Within MACE-MPA-0 (machine-learned potential), Zr2Co2Ni in Immm is found to have a VRH shear modulus G of 35.69 GPa, an E_VRH of 99.62 GPa, a Hill-averaged Poisson ratio of 0.396, a longitudinal sound velocity vl (polycrystalline) of 5.145 km s⁻¹, an isotropic aggregate VS of 2.139 km s⁻¹ and a θD from the mean sound velocity of 290.3 K.

Fe2Pt2MnNi2 in C2/m was studied in PET-OMat-S (machine-learned potential), where its VRH shear modulus G equals 124.6 GPa, its E_VRH equals 338.8 GPa, its Hill-averaged Poisson ratio equals 0.360, its longitudinal sound velocity vl (polycrystalline) equals 6.517 km s⁻¹, its isotropic aggregate VS equals 3.051 km s⁻¹ and its θD from the mean sound velocity equals 447.3 K.

LuAgO2 in P63/mmc was studied in MACE-MPA-0 (machine-learned potential), where its VRH shear modulus G equals 35.88 GPa, its E_VRH equals 96.69 GPa, its elastic stiffness constant C11 equals 169.0 GPa, its elastic stiffness constant C12 equals 55.08 GPa, its elastic stiffness constant C13 equals 64.46 GPa and its elastic stiffness constant C33 equals 267.9 GPa.

Within r²SCAN, Ba4CoAu in C2/m is found to have a VRH shear modulus G of 4.78 GPa, an E_VRH of 12.69 GPa, a Hill-averaged Poisson ratio of 0.327, a longitudinal sound velocity vl (polycrystalline) of 1.948 km s⁻¹, an isotropic aggregate VS of 0.987 km s⁻¹ and a θD from the mean sound velocity of 92.33 K.